DFT results

Formula, System, Functional, Remark, Polar displacement of the cations relative to the anions in the film's middle (in-plane magnitude) [Å], Polar displacement of the cations relative to the anions in the film's middle (out-of-plane magnitude) [Å]
a free-standing (112) film of 8 cation layers cut from tetragonal (P42/nmc) ZrO2, "indexed on a 3.6 × 3.6 × 5.2 Å cell, with 1 HCl taken up on each face per 37 Å² cell", r²SCAN+rVV10, not checked against measurements; it may have no barrier to the lower form; only metastable, 0.036, 0.001